Au diffusion along the coincidence interface of Ir(111) with O-terminated α-quartz SiO2(0001), lattices matched 13:4 by surface cells, in-plane rotation 13.9°, SiO2 lattice strained to fit by -0.4% and -0.4% / r2SCAN (remark: this method missed its lab check; an idealized interface) / migration barrier of the Au_Ir–V_Ir complex in the [-101] direction: 3.16 eV / migration barrier of the Au_Ir–V_Ir complex in the [1-21] direction: 3.16 eV